At the r2SCAN level, monoclinic KCN₅O₂ (Cc) ((001) plane strained biaxially by -1.5%, remaining dimensions unchanged) (remark: doubtful) shows a mh* (harmonic average over directions) of 4.177 m0.

According to rev-vdW-DF2, triclinic Sr₁₀N₄SeS₃ (P1) has a mh* (harmonic average over directions) of 1.974 m0.

At the r2SCAN level, Y3Sc3Ta2O14 (C2) shows a mh* (harmonic average over directions) of 1.779 m0.

According to r2SCAN, hexagonal BaPtO₃ (P6₃22) has a mh* (harmonic average over directions) of 2.030 m0.

According to r2SCAN+D3(BJ), hexagonal InS (P6₃/mmc) (external pressure of 2 GPa) has a mh* (harmonic average over directions) of 0.322 m0.

At the r2SCAN+D3(BJ) level, InGa3Al4Se8 (P3m1) shows a mh* (harmonic average over directions) of 0.690 m0.

According to LDA, monoclinic ordered In₀.₆Sc₀.₄N (C2/m) (ε_[001] = +3%, uniaxial) has a mh* (harmonic average over directions) of 0.454 m0.

According to mBEEF, monoclinic C₂₈H₃₂CdO₉ (C2) (external pressure of 3 GPa) (remark: doubtful) has a mh* (harmonic average over directions) of 5.893 m0.